## gas-phase reaction OCHNCO → HCO + NCO
r²SCAN+rVV10//PBE0-D3(BJ) results
remark: not checked against measurements
ΔrH(298 K): 385.8 kJ/mol